Calculated properties

the gas-phase protolysis SiHCl3 + CH3CH2OH → SiHCl2OCH2CH3 + HCl; transition-state theory with Eckart tunneling on PBE0-D3(BJ)//ωB97X-D3(BJ) (remark: the same calculation in ωB97M-V missed its lab check on rates; part of the path wasn't followed, so the barrier may be higher); log10 of the rate constant in cm³ molecule⁻¹ s⁻¹ (100 °C, high-pressure limit): -20.8; log10 of the rate constant in cm³ molecule⁻¹ s⁻¹ (200 °C, high-pressure limit): -19.6; log10 of the rate constant in cm³ molecule⁻¹ s⁻¹ (300 °C, high-pressure limit): -18.8; log10 of the rate constant in cm³ molecule⁻¹ s⁻¹ (400 °C, high-pressure limit): -18.2